## WSSe (space group P-3m1), P_S defect, 1-in-8 replacement
GGA-PBE results
remark: doubtful: it includes the strain energy of another functional's geometry
ΔE_sub: 1.6 eV

## Ti2Ag (space group I4/mmm), Au_Ag defect, 1-in-9 replacement
LDA results
ΔE_sub: -0.9 eV

## HfZrSi2O8 (space group I-4m2), Sb substituting for Si (site 1 of 2), 1 in 6
MACE-MPA-0 (machine-learned potential) results
ΔE_sub: 6.4 eV

## ScLuAl2O6 (space group P-3m1), Cl_O defect (site 1 of 3), 1-in-18 replacement
r2SCAN+rVV10 results
ΔE_sub: 6.0 eV